DFT results

rhombohedral LuGaO3 (R3c, No. 161); DFT-PBEsol; mean electron effective mass 0.36 electron masses
NbWS2TeSe, 2D slab; DFT-PBEsol; mean distance to the nearest neighbour 2.483 Å; height between the outermost atoms 3.484 Å; lattice constant a 6.681 Å; lattice constant b 6.695 Å; mean distance from Se to its 3 nearest neighbours 2.563 Å; mean distance from Te to its 3 nearest neighbours 2.750 Å
TiSTe, 2D slab; DFT-PBEsol; lattice constant a 3.477 Å; mean distance to the nearest neighbour 2.527 Å; height between the outermost atoms 3.249 Å; mean distance from Te to its 3 nearest neighbours 2.800 Å
hexagonal NbMo3S8 (P-6m2, No. 187), neutral v_{S} (site 1 of 4), 36-atom supercell; GFN1-xTB (tight binding) (remark: doubtful: it relaxed to a cell whose proportions differ from the given one's by over 8%); density of states within about 0.4 eV of the Fermi level 0.285 states/eV per atom
tetragonal TiNbRu2 (P4/mmm, No. 123); DFT-PBEsol; density of states within about 0.4 eV of the Fermi level 0.826 states/eV per atom
rhombohedral MgInAlO4 (R3m, No. 160), Sn_{Al}, 1 in every 4 substituted; DFT-PBEsol; substitution energy 5.16 eV
triclinic Ga2Al3As3Sb2 (P1, No. 1), neutral Al_{Ga} (next to 4 As), 30-atom cell, chemical potentials of the pure elements; PBE+D3 (remark: doubtful: it includes the strain energy of another functional's geometry); formation energy -0.26 eV
tetragonal W2Ni (I4/mmm, No. 139), (001) facet, 8.3-Å-thick slab; DFT-PBEsol; surface energy 3.55 J/m²